crystal & symmetry & case & method & result \\
\hline
Nb3Cr5 & Im-3m & - & DFT-HSE06 & mean density of states in a window of roughly ±0.2 eV centred on EF 0.446 states/eV per atom \\
tetragonal YFe2Sn2 & I4/mmm & - & DFT-PBEsol & mean density of states in a window of roughly ±0.2 eV centred on EF 0.730 states/eV per atom; spin polarization near the Fermi level -25.91 %; highest spin moment of any atom 2.460 Bohr magnetons \\
cubic AgAuSn & F-43m & - & PBEsol+SOC & mean density of states in a window of roughly ±0.2 eV centred on EF 0.379 states/eV per atom; ⟨vF⟩ 10.72 10⁵ m/s \\
tetragonal Al4GaN4As & I-4m2 & - & WC & mean density of states in a window of roughly ±0.2 eV centred on EF 0.113 states/eV per atom \\
orthorhombic Ta2Si2CGe3 & Cmm2 & - & DFT (LDA) & mean density of states in a window of roughly ±0.2 eV centred on EF 0.600 states/eV per atom \\
monoclinic Sr2Ir & C2/m & - & r2SCAN+D3(BJ)-ATM & mean density of states in a window of roughly ±0.2 eV centred on EF 0.522 states/eV per atom; relative energy E_rel (reference: Fm-3m structure) -48.64 meV atom⁻¹ \\
Ta7Cr & I4/mmm & - & DFT-PBEsol & mean density of states in a window of roughly ±0.2 eV centred on EF 1.229 states/eV per atom; G_Hill 64.49 GPa; isotropic Young's modulus in the Voigt–Reuss–Hill (VRH) scheme 175.5 GPa; second-order elastic constant C11 294.3 GPa; second-order elastic constant C12 173.8 GPa; second-order elastic constant C13 164.6 GPa \\
YTiPt2 & P4/mmm & - & AM05 & mean density of states in a window of roughly ±0.2 eV centred on EF 0.779 states/eV per atom; ⟨vF⟩ 3.799 10⁵ m/s \\
tetragonal Sr4Zn & I4/mmm & (100) in-plane biaxial strain of +1.2% & DFT-HSE06 & mean density of states in a window of roughly ±0.2 eV centred on EF 1.028 states/eV per atom; energy relative to the unstrained structure 1.404 meV atom⁻¹; direction-averaged in-plane stress σip (positive for tension) 0.380 GPa \\
tetragonal Au4Cu3In & I4/mmm & +2.4% uniaxial deformation along [100], cell otherwise fixed & DFT-PBEsol & mean density of states in a window of roughly ±0.2 eV centred on EF 0.348 states/eV per atom; longitudinal stress in uniaxial tension (+) or compression (−) 4.186 GPa \\
trigonal WVS2Se2 & P3m1 & - & optB88-vdW & mean density of states in a window of roughly ±0.2 eV centred on EF 0.568 states/eV per atom \\
trigonal CV2 & P-3m1 & - & DFT (LDA) & mean density of states in a window of roughly ±0.2 eV centred on EF 0.565 states/eV per atom; ⟨vF⟩ 2.113 10⁵ m/s \\
trigonal CoWS2Se2 & P-3m1 & - & rev-vdW-DF2 & mean density of states in a window of roughly ±0.2 eV centred on EF 0.722 states/eV per atom \\
Mg4Rh2NiAu & R-3m & - & DFT-r2SCAN & mean density of states in a window of roughly ±0.2 eV centred on EF 0.195 states/eV per atom \\
tetragonal Mn6ZnSnN2 & P4/mmm & - & DFT-PBEsol & mean density of states in a window of roughly ±0.2 eV centred on EF 0.765 states/eV per atom; spin polarization near the Fermi level -28.35 %; highest spin moment of any atom 1.075 Bohr magnetons \\
Nb2WCo4Ag & Pmmm & - & DFT-PBEsol & mean density of states in a window of roughly ±0.2 eV centred on EF 0.914 states/eV per atom \\